First-principles data

WC gives Ge2Sc2Se5 (P-3m1) a calculated direct gap Eg,dir of 0.714 eV.